Compound, Symmetry, Functional, Remark, E_form [eV/atom]
TaCoAl5, P4/mmm, PBEsol, -, -0.3
trigonal YZrSbO₆, "P312, no. 149", WC, doubtful: it includes the strain energy of another functional's geometry, -2.7